Calculated properties

Compound; Space group; System; Theory; Volume [Å³ per atom]
monoclinic magnesium nickel oxide (MgNiO3); C2/m; -; r2SCAN+U; 9.6
rhombohedral iron chromium molybdenum oxide (Fe2CrMoO6); R3; -; r2SCAN+U; 10.5
LaMnPdSi2; I-4m2; -; r2SCAN; 18.4
(PH4)(PF3)2(PO2F2); C2; -; r2SCAN+rVV10; 12.9
cubic aluminum niobate; F-43m; -; r2SCAN; 23.6
monoclinic potassium iron oxide (KFe3O6); C2/m; -; r2SCAN+rVV10; 14.0
trigonal thallium magnesium nickel chloride (Tl2MgNiCl6); P-3m1; -; r2SCAN+rVV10; 23.9
cubic Cr-Ni-Pt compound Cr6NiPt; Pm-3; non-spin-polarized; r2SCAN; 11.9
hexagonal cesium scandium antimonide (CsScSb2); P-6m2; -; r2SCAN; 38.2
orthorhombic potassium nickel chromium fluoride (KNiCrF6); Imma; -; r2SCAN+U; 14.7
Cs2WO4; C2; -; r2SCAN+rVV10; 22.8
trigonal nickel manganese oxide (NiMn2O6); P-31m; -; PBE; 12.9
Ti8Pt3B6; Cmmm; -; r2SCAN; 12.0
ErPtAl; P-62m; -; PBE; 19.5
PbUBr; P4/nmm; -; r2SCAN+rVV10; 28.9
hexagonal ytterbium cadmium germanide (YbCdGe); P-62m; -; r2SCAN; 22.2